{"formula": "La-Co-Rh-Pt compound LaCoRhPt3", "sg": "Imma", "xc": "r²SCAN", "remark": "not the ground state", "calculated Eg [eV]": 0.0}
{"formula": "Sr3CoC3P2N", "sg": "Pm", "xc": "HSE06", "remark": "doubtful", "directional harmonic mean hole mass ⟨1/mh*⟩⁻¹ [m_0]": 1.204}
{"formula": "cubic perovskite TlNiF3", "xc": "MACE-MPA-0 (machine-learned potential)", "remark": "not the ground state", "shear modulus (VRH average) [GPa]": 32.92, "isotropic Young's modulus in the Voigt–Reuss–Hill (VRH) scheme [GPa]": 85.71, "elastic stiffness constant C11 [GPa]": 111.2, "elastic stiffness constant C12 [GPa]": 52.36, "elastic stiffness constant C44 [GPa]": 35.48, "Voigt-Reuss-Hill Poisson ratio ν_VRH": 0.301}
{"formula": "MnN2S2", "sg": "P-3m1", "xc": "r2SCAN+rVV10", "ΔEf [eV atom⁻¹]": -0.5}
{"formula": "Cu2Pb2PBi3", "sg": "C2", "xc": "r²SCAN", "average DOS within approximately ±0.2 eV of the Fermi level [states/eV per atom]": 0.257}
{"formula": "sodium lanthanum lead oxide NaLaPb2O6", "sg": "P4/mmm", "xc": "r²SCAN", "mean atomic volume [Å^3/atom]": 15}
{"formula": "ordered PbHgS0.5Se1.5", "sg": "P3m1", "xc": "HSE06", "calculated minimum direct band gap [eV]": 1.077, "directional harmonic mean hole mass ⟨1/mh*⟩⁻¹ [m_0]": 0.559}
{"formula": "Nb-Ru compound Nb11Ru", "sg": "Immm", "case": "ε_[010] = -1.5%, uniaxial", "xc": "MACE-MPA-0 (machine-learned potential)", "mean atomic volume [Å^3/atom]": 18}